Simulation summary

Crystal; Space group; Theory; Result
tetragonal platinum monoxide; -; DFT (r2SCAN); resistivity times mean free path along worst axis 192 ×10⁻¹⁶ Ω m²
TiNbCo2; P4/mmm, #123; DFT (r2SCAN); "resistivity times mean free path along worst axis 13.2 ×10⁻¹⁶ Ω m²; spin polarisation of current 27 %"
La2IrZn7; P-4m2, #115; DFT (r2SCAN); resistivity times mean free path along worst axis 33.1 ×10⁻¹⁶ Ω m²
ScZrRuRh; P4mm, #99; DFT (r2SCAN); resistivity times mean free path along worst axis 33.1 ×10⁻¹⁶ Ω m²
Au5GeBi; P4/mmm, #123; DFT (r2SCAN); resistivity times mean free path along worst axis 16.5 ×10⁻¹⁶ Ω m²
RhPd3Pt2; P4/mmm; DFT (r2SCAN); "resistivity times mean free path along worst axis 6.96 ×10⁻¹⁶ Ω m²; spin polarisation of current 7 %"
Sc4HfCu5; P4/mmm, #123; DFT (r2SCAN); "resistivity times mean free path along worst axis 13.6 ×10⁻¹⁶ Ω m²; spin polarisation of current -10 %"
NbWB2; Amm2, #38; DFT (r2SCAN); resistivity times mean free path along worst axis 11.8 ×10⁻¹⁶ Ω m²
Ba2YPt4Sn3; P-4m2, #115; DFT (r2SCAN); resistivity times mean free path along worst axis 48.4 ×10⁻¹⁶ Ω m²
SrAg6Sb2; P4/mmm, #123; DFT (r2SCAN); resistivity times mean free path along worst axis 20.5 ×10⁻¹⁶ Ω m²
NdCu4P2; Pnnm; DFT (r2SCAN); resistivity times mean free path along worst axis 44.8 ×10⁻¹⁶ Ω m²
Sr2RhSb2; C2/m; r2SCAN+rVV10; resistivity times mean free path along worst axis 48.1 ×10⁻¹⁶ Ω m²